Computed values

Crystal; Symmetry; Method; Remark; Ratio of bulk to shear moduli (K/G); Speed of longitudinal sound waves [km/s]; Transverse elastic wave velocity vt [km/s]; Mean sound velocity vm [km/s]; Debye temperature (ΘD) [K]; κph,min [W m⁻¹ K⁻¹]
lithium thallium fluoride LiTlF4; I4_1/a, no. 88; r2SCAN; -; 3.53; 4.21; 1.91; 2.15; 282; 0.86
intermetallic CaPt2Zn5; Immm, no. 71; r2SCAN; metallic, and in good metals electrons carry most of the heat; 3.14; 3.47; 1.64; 1.85; 211; 0.55
potassium manganese phosphide KMnP; P4/nmm, no. 129; r2SCAN+rVV10; -; 1.45; 4.63; 2.78; 3.07; 325; 0.72
Cs3Ru2Cl9; P63/mmc; r2SCAN+rVV10; -; 1.69; 2.78; 1.60; 1.77; 175; 0.36
vanadium molybdenum silicide V6Mo5Si; Immm, no. 71; r2SCAN; metallic, and in good metals electrons carry most of the heat; 2.72; 6.55; 3.25; 3.65; 450; 1.2
Sc2RuZn2; I4/mmm; r2SCAN; metallic, and in good metals electrons carry most of the heat; 1.92; 5.22; 2.89; 3.22; 374; 0.93
intermetallic Ti4VGa5; P4/mmm, no. 123; r2SCAN; metallic, and in good metals electrons carry most of the heat; 1.55; 5.92; 3.49; 3.87; 465; 1.2
CaLaCrSnO6; Pc; r2SCAN+U; -; 2.00; 6.99; 3.83; 4.27; 552; 1.5